DFT results

r2SCAN+D3(BJ) run on PbGeP2 (space group P3m1), -2.4% biaxial strain in the (0001) plane finished: ε_⊥ (normal to the (0001) plane) = 0.742 %
GGA-PBEsol run on Sc2InGaSe6 (space group #146), -2% biaxial strain in the (0001) plane finished: ε_⊥ (normal to the (0001) plane) = 2.107 %